{"compound": "YSc3Sb3Te", "space_group": "No. 74", "method": "vdW-DF-cx", "remark": "doubtful: it includes the strain energy of another functional's geometry", "ΔEf [eV atom⁻¹]": -1.1}
{"compound": "tantalum mercury bromide (Ta2HgBr6)", "space_group": "No. 12", "method": "SevenNet-l3i5 (machine-learned potential)", "remark": "doubtful: it includes the strain energy of another functional's geometry", "ΔEf [eV atom⁻¹]": -0.7}
{"compound": "Pu2SOF2", "space_group": "I222", "method": "SevenNet-l3i5 (machine-learned potential)", "ΔEf [eV atom⁻¹]": -2.9}
{"compound": "zirconium nitride (Zr4N3)", "space_group": "No. 160", "method": "DFT (PBEsol)", "ΔEf [eV atom⁻¹]": -1.7}